Au3Cu5O4 [C2] by r²SCAN -> density 9.230 g/cm³, mean distance to the nearest neighbour 1.897 Å, lattice constant a 6.126 Å, lattice constant b 6.312 Å, lattice constant c 9.055 Å, β of the conventional cell 91.84 °